DFT results

At the r2SCAN+rVV10 level, Mn2Al (space group I4/mmm) shows a ΔHf of -0.20 eV/atom. According to r2SCAN meta-GGA, ThMgAu₂(211) surface (space group No. 225) has a surface energy per unit area of 1.20 J/m^2. According to r2SCAN+rVV10, B₂S₃ (space group No. 14) has a magnetic moment of 0.00 μB/atom. According to r2SCAN meta-GGA, ZrFe₂Si₂ (space group No. 57) has a ΔHf of -0.55 eV/atom. At the r2SCAN+rVV10 level, C₆H₈N₄S(102) surface (space group No. 14) shows a surface energy per unit area of 0.18 J/m^2. At the r2SCANh level, Cu₁₆Hg₇SnGe₈S₃₂ (space group No. 8) shows a ΔHf of -0.41 eV/atom. According to r2SCAN+rVV10, Ho₃GaTe₂ (space group No. 71) (remark: 4f moments left out) has a magnetic moment of 0.00 μB/atom. At the r2SCAN meta-GGA level, V₇Os (space group No. 139) shows an atomic volume of 13.2 Å^3/atom. According to r2SCAN meta-GGA, Ti₂Cu₃ (space group No. 129) has a G of 65 GPa and a modulus of elasticity of 170 GPa. According to the study of doping limits (r2SCAN+rVV10, against HSE06's band edges), Ba₃Ga₂N₄ (space group No. 52) has an n-type doping limit below the conduction band minimum of 0.17 eV and a p-type pinning energy relative to the VBM of 0.89 eV. At the r2SCAN meta-GGA level, La2Cu2Ga (space group Cmmm) shows an atomic volume of 22.5 Å^3/atom. At the r2SCAN meta-GGA level, Ba₂Ta₂O₇ (space group No. 63) shows a separation between the self-trapped electron level and the bottom of the conduction band of 0.88 eV, an electron self-trapping energy of 0.26 eV and an E_CBM − E_level for an electron self-trapped on tantalum of 0.88 eV.